At the rev-vdW-DF2 level, IrCl(CO)3 adsorbed on Si-terminated IrSi(011) (axes b < a < c) (remark: some starts fell apart, so it may be short-lived) shows a shortest bond from adsorbate Ir to surface Si of 2.31 Å, a shortest bond from adsorbate Ir to surface Ir of 2.85 Å, a shortest bond from adsorbate C to surface Ir of 1.99 Å, a shortest bond from adsorbate Cl to surface Si of 2.18 Å, a longest Ir-C bond length within the adsorbate of 2.19 Å and a longest C-O bond length within the adsorbate of 1.18 Å.